With PET-OMAD-S (machine-learned potential), we obtain for SnTiO4 (I-4m2, #119) ((1,1) superlattice) a κl,avg (300 K) of 6.480 W/m·K, a κ_lat ⊥ c at 300 K of 8.368 W/m·K, a κph ∥ c at 300 K of 2.706 W/m·K and a lattice thermal conductivity (κxx + κyy + κzz)/3 at 300 K with one isotope per element of 6.506 W/m·K.

With LDA, we obtain for Al2CuRu (Fm-3m, #225) (remark: without LO-TO splitting) a top zone-centre optical mode of 331 1/cm.

Calculations on HgNa2SiS4 (I-42m, #121) (-1.5% strain applied along the [110] axis) with r²SCAN yield a volume of 24.2 Å3/atom.

With GFN1-xTB (tight binding), we obtain for ordered Ga0.2Al0.8P (I-4, #82) (under biaxial strain of -0.5% in the (110) plane) a ΔE vs. the undeformed cell of 0.393 meV/atom and a mean in-plane normal stress in the tension-positive convention of -0.612 GPa.

With LDA, we obtain for NbZr2N3 (Immm, #71) (remark: doubtful: it includes the strain energy of another functional's geometry) an enthalpy of formation of -1.90 eV per atom.

With WC, we obtain for CdMg2P2 (P3m1, #156) an electron band mass of 0.24 m_0.

Calculations on VH (Cccm) (on the lattice of TaH) with r²SCAN yield an average nearest-neighbor distance of 1.918 Å and an average distance from the V site to its 4 nearest neighbors of 1.918 Å.

With PBEsol, we obtain for Zn2MgO3 (I-4m2, #119) ((001) biaxial strain, ε∥ = +2%, ε⊥ = 0) a ΔE vs. the undeformed cell of 6.838 meV/atom and a mean in-plane normal stress in the tension-positive convention of 5.371 GPa.

With mBEEF, we obtain for AlN (F-43m, #216) ((001) biaxial strain, ε∥ = +3%, ε⊥ = 0) a ΔE vs. the undeformed cell of 25.51 meV/atom and a mean in-plane normal stress in the tension-positive convention of 12.82 GPa.

Calculations on ordered Mg0.6Zn0.4O (I4/mmm, #139) (+1.8% shear deformation between [001] and [100]) with PBEsol yield a minimum optical phonon frequency ω_min at the Γ point (imaginary modes negative) of 115.9 1/cm, a κl,avg (300 K) of 12.66 W/m·K, a κ_lat ⊥ c at 300 K of 13.90 W/m·K and a lattice thermal conductivity (κxx + κyy + κzz)/3 at 300 K with one isotope per element of 12.93 W/m·K.

Calculations on LiH3SO (C2/m, #12) with RPA@r2SCAN (remark: doubtful: the cell and its end members may not have kept one structure) yield an excess enthalpy over a mechanical mixture of C2/m LiH3O2 and C2/m LiH3S2 of 84.20 meV/atom.

With r2SCAN+SOC, we obtain for Ga2Au2MgSr (P-3m1, #164) an enthalpy of formation of -0.66 eV per atom.